We ran DFT-HSE06 on tetragonal PtAl<sub>2</sub>In<sub>2</sub>Ga in P-4m2 and found that its density of states within about 0.4 eV of the Fermi level is 0.265 states/eV per atom, its shear modulus (Hill average) is 29.50 GPa, its Young's modulus (Hill average) is 78.85 GPa, its Poisson's ratio (Hill average) is 0.337, its longitudinal speed of sound in a polycrystal is 4.019 km/s and its transverse speed of sound in a polycrystal is 1.995 km/s. When Au substituting for Mg in Mg6SiO8 in Fm-3m (1 in 12) is calculated with DFT-r2SCAN, the substitution energy is 8.47 eV. When orthorhombic NbV<sub>5</sub>CoRh in Pmm2 is calculated with PET-OMat-S (machine-learned potential), the bulk modulus is 203 GPa. When a Ti substitutional on Sc (Ti<sub>Sc</sub>) in tetragonal Sc<sub>4</sub>MoAl<sub>3</sub> in I4/mmm (12.5% Ti) is calculated with HSE03 (remark: doubtful: the average over energy may be far from the value at the Fermi level itself, and can even change the other way), the density of states within about 0.4 eV of the Fermi level is 0.373 states/eV per atom. We ran GW (G0W0@r2SCAN) on a (100)-oriented surface of tetragonal Ca<sub>2</sub>AsH in P4/nmm (4.4 Å film) and found that its theoretical band gap is 3.90 eV. When a W substitutional on Nb (W<sub>Nb</sub>) in monoclinic BiNbO<sub>4</sub> in C2/c (1 in 4) is calculated with DFT-HSE06, the theoretical widest gap near the Fermi level is 1.893 eV, the theoretical gap between filled and empty levels is 1.234 eV, the net spin moment of the cell is 1 μB and the largest spin moment on one atom is 0.479 μB. Experiment gives undoped BiNbO4 (phase not stated) a band gap of 2.6 eV. When cubic Cu<sub>6</sub>BiAsS<sub>8</sub> in F-43m is calculated with optPBE-vdW, the theoretical band gap is 0.00 eV. When Ag2SnS2Te in Cmc21 is calculated with B3PW91, the theoretical band gap is 1.35 eV. When SnTiGe2O8 in Immm is calculated with rigid-ion Morse (force field), the shear modulus (Hill average) is 139.7 GPa, the Young's modulus (Hill average) is 353.2 GPa, the highest zone-centre vibration of the computed cell is 943.5 cm⁻¹, the energy of mixing from SnGeO4 and TiGeO4 in the Cmmm structure is 5.145 meV/atom, the Poisson's ratio (Hill average) is 0.264 and the longitudinal speed of sound in a polycrystal is 8.581 km/s. We ran DFT-HSE06 on Hf6MnAs2 in P-62m and found that its theoretical band gap is 0.00 eV. We ran HSE03 on Rb2PbO3 in Pnma and found that its theoretical band gap is 2.55 eV. We ran PET-MAD-S 1.6 (machine-learned potential) on neutral antisite Zr on the Zn sublattice (Zr<sub>Zn</sub>) in tetragonal Sc<sub>2</sub>ZrZn in P4/mmm (32-atom cell, from the pure elements) and found that its defect formation energy is 2.05 eV. We ran DFT-HSE06 on a neutral Li interstitial (Li<sub>i</sub>) in monoclinic SnSi<sub>6</sub> in C2/m (42-atom cell, Sn-rich) (remark: doubtful: it includes the strain energy of another functional's geometry) and found that its defect formation energy is 0.40 eV. We ran vdW-DF2 on a (11-20)-oriented surface of trigonal Cd<sub>2</sub>ZnS<sub>2</sub>Te in P3m1 (10.4 Å film) and found that its electron affinity is 4.65 eV. We ran DFT-r2SCAN on rhombohedral SnGe<sub>8</sub>Si in R3m and found that its density of states within about 0.4 eV of the Fermi level is 0.039 states/eV per atom. We ran PBEsol+DMFT on the (100) surface of Fe6PtNi2 in C2/m (10.5 Å film) and found that its theoretical band gap is 0.00 eV.